First-principles data

Sr2GeO4 (I4/mmm) was studied in r²SCAN+U, where its average volume per atom equals 13.0 Å³/atom.
Ga$_{24}$HfGe$_5$O$_{48}$ (P2/m) was studied in r²SCANh, where its average volume per atom equals 10.9 Å³/atom.